With r2SCAN, we obtain for an O atom (bonded to 2 In, 1 Ga and 1 Zn; 2.80 Å from the defect) at an O vacancy holding one H (charge -1; as H on metal; the missing O was bonded to 3 In and 1 Zn; nearest metals Zn at 1.7 Å, In at 1.9 Å, In at 2.0 Å, In at 2.4 Å and Ga at 3.7 Å) in non-crystalline In–Ga–Zn oxide with [In]:[Ga]:[Zn] = 2:1:1 (remark: not checked against measurements; a learned potential made the glass; it may ionize in a larger cell; metals trap two of the electrons, and in HSE06 such forms are almost never as stable as charge +1; without the cell's charged background, about 0.2 eV higher per unit of positive charge; with the core hole its sign may differ) an O 1s BE shift (initial state only) vs. mean O BE of the defect-free film of 0.44 eV and an initial-state O 1s core-level shift (CLS) from the same atom's binding energy in the pristine structure of -0.15 eV. Calculations on an O atom (bonded to 3 Ga; 3.89 Å from the defect) at an O vacancy with one H 3.6 Å away (charge -1; as H on metal; the missing O was bonded to 1 In and 2 Ga; the metals nearest to the vacant site are In at 1.5 Å, Ga at 1.7 Å, In at 2.5 Å, Ga at 3.0 Å and Ga at 3.3 Å) in amorphous InGaO_x (In/Ga = 1/2) with r2SCAN (remark: not checked against measurements; a learned potential made the glass; metals trap two of the electrons, and in HSE06 such forms are almost never as stable as charge +1; without the cell's charged background, about 0.2 eV higher per unit of positive charge; with the core hole its sign may differ) yield an O 1s BE shift (initial state only) vs. mean O BE of the defect-free film of 0.12 eV and an initial-state O 1s core-level shift (CLS) from the same atom's binding energy in the pristine structure of 0.15 eV. With r2SCAN, we obtain for an O atom (bonded to 2 In and 1 Ga; 3.09 Å from the defect) at an O vacancy (charge 0; the missing O was bonded to 3 In and 1 Ga; nearest metals Ga at 1.6 Å, In at 2.1 Å, In at 2.6 Å, In at 2.6 Å and Ga at 3.6 Å) in amorphous In-Ga oxide (In:Ga = 1:1) (remark: not checked against measurements; a learned potential made the glass; with the core hole its sign may differ) an O 1s BE shift (initial state only) vs. mean O BE of the defect-free film of -0.49 eV and an initial-state O 1s core-level shift (CLS) from the same atom's binding energy in the pristine structure of -0.13 eV. Calculations on an O atom (bonded to 1 Ga and 2 Zn; 2.79 Å from the defect) at an O vacancy (charge 0; the missing O was bonded to 2 Ga and 1 Zn; nearest metals Ga at 1.6 Å, Ga at 1.8 Å, Zn at 2.5 Å, Zn at 3.0 Å and Zn at 3.4 Å) in amorphous GaZnO_x (Ga/Zn = 1/5) with r2SCAN (remark: not checked against measurements; a learned potential made the glass; with the core hole its sign may differ) yield an O 1s BE shift (initial state only) vs. mean O BE of the defect-free film of -0.41 eV and an initial-state O 1s core-level shift (CLS) from the same atom's binding energy in the pristine structure of -0.23 eV.